Na2Ni3O6 (sodium nickel oxide) [C2/m]; r2SCAN+U; mass density: 4.63 g/cm^3; energy relative to the most stable decomposition products: -7 meV/atom
CsReN2S [Pbcm]; DFT (r2SCAN); mass density: 4.45 g/cm^3; cohesive energy Ec: 4.65 eV/atom
cubic LuH2; DFT (r2SCAN); bulk modulus K: 97 GPa
K2Mn2S3 [P21/m]; DFT (PBE); mass density: 2.56 g/cm^3; energy relative to the most stable decomposition products: 6 meV/atom; cohesive energy Ec: 3.65 eV/atom
Li2TlSbF6 [R3]; rev-vdW-DF2; average volume per atom: 16.9 Å^3/atom
La-Ir-In compound LaIrIn5 [P4/mmm]; DFT (r2SCAN); formation energy from the elements: -0.53 eV/atom
Al2TiVO6 [P1]; r2SCAN+U; theoretical band gap: 0.70 eV
TiNi2Cu [P4/mmm]; DFT (r2SCAN); mass density: 7.97 g/cm^3; cohesive energy Ec: 4.67 eV/atom; density of states at the Fermi energy: 1.07 per eV per atom
RbBrF4 [I4/mcm]; hybrid DFT (HSE06); theoretical Eg^dir: 5.23 eV
SrSc4HfN6 (strontium scandium hafnium nitride) [P-3m1]; DFT (r2SCAN); formation energy from the elements: -1.90 eV/atom
Mn5TiN4 (manganese titanium nitride) [P4/mmm]; DFT (r2SCAN); average volume per atom: 10.6 Å^3/atom
Cs3CuBr2F3 [C2/m]; DFT (r2SCAN); mass density: 4.41 g/cm^3; energy relative to the most stable decomposition products: 52 meV/atom; cohesive energy Ec: 3.40 eV/atom